{"compound": "Li2AgGa3O6", "space_group": "C2/m, no. 12", "method": "PBEsol", "remark": "doubtful: the cell and its end members may not have kept one structure", "energy of mixing from AgGaO2 and LiGaO2 in the R-3m structure [meV/atom]": 147.1}